Computed values

## methylated a-SiO2 (SiOCH model) with 2.8 Si-CH3 and 1.4 OH per nm², reaction O-H* + Ru(tmm)(CO)3 → O-Ru(CO)3(tmm·H)* (Ru(tmm)(CO)3 = tricarbonyl(trimethylenemethane)ruthenium) at a full inhibitor layer of butyl(dimethylamino)dimethylsilane (bound by SiMe2(nBu)(NMe2) + H* → SiC6H15* + C2H7N; 0.7 per nm²), 1.45 nm² cell, gas at 10 Pa
transition-state theory on ωB97M-V//r2SCAN+rVV10 results
remark: not checked against measurements; a higher saddle may lie on the way; an unconfirmed saddle; one patch of a glass that a learned potential made; the product can fall back, so it assumes a further step that takes 1 s; the slab may have a lower form; with estimated vibrations
log₁₀ of the net reaction rate per surface site (s⁻¹) at 150 °C, side reactions ignored: -14.6
log₁₀ of the net reaction rate per surface site (s⁻¹) at 250 °C, side reactions ignored: -14.2
log₁₀ of the net reaction rate per surface site (s⁻¹) at 350 °C, side reactions ignored: -14.1